{"formula": "TaW3Mo4", "sg": "Immm", "case": "(010) surface, 8.9 Å film", "xc": "HISS", "calculated band gap [eV]": 0.00}